We ran DFT (LDA) on the (1 0 0) STe4Zn5 surface (space group Imm2, no. 44) (6.3 Å thin film) and found that its CBM depth below vacuum is 3.71 eV. We ran DFT-PBEsol on AuGeLaSr (space group F-43m, no. 216) and found that its elastic constant C44 is 27.50 GPa, its ν (Hill average) is 0.291, its polycrystalline longitudinal elastic wave velocity vl is 3.510 km/s, its polycrystalline shear wave velocity is 1.905 km/s and its Debye temperature from elastic constants is 213.2 K. We ran DFT (LDA) on Au6In2Sn (space group C2/m, no. 12) and found that its volume is 18.6 Å³/atom. We ran PET-OMAD-S (machine-learned potential) on Cs2I4Mg (space group I4/mmm, no. 139) and found that its ΔEf is -1.48 eV per atom.